Calculated properties

Formula; Space group; System; Method; Remark; S (q = +3, from the q = +2 geometry); Effective phonon frequency ħΩ for charge state +3 in the +3/+2 configuration coordinate diagram [meV]; Effective phonon frequency ħΩ for charge state +2 in the +3/+2 configuration coordinate diagram [meV]
hafnium zirconate; No. 7; interstitial N (Nᵢ), net spin moment: 0 μB for charge +3, 1 μB for charge +2, metastable defect configuration for charge +2; HSE06 hybrid DFT; "one vibration describes it poorly; such values missed their lab check"; 34; 54; 38